Simulation summary

α-cristobalite SiO2(101) surface with 4.9 Si-CH3 groups per nm², etch step (*O)3Si(CH3) + HF(g) + H2O(g) → (*O)3SiF + CH4(g) + H2O(g) (HF replacing CH3, with H2O as the proton's relay), 1.63 nm² cell / r2SCAN+rVV10 / Si-F distance at the transition state (a bond that the reaction forms): 1.75 Å / O-H distance at the transition state (a bond that the reaction forms): 0.99 Å / C-H distance at the transition state (a bond that the reaction forms): 1.45 Å / fluorine–hydrogen separation in the transition state for the bond that breaks: 1.76 angstrom / oxygen–hydrogen separation in the transition state for the bond that breaks: 1.19 angstrom / silicon–carbon separation in the transition state for the bond that breaks: 2.03 angstrom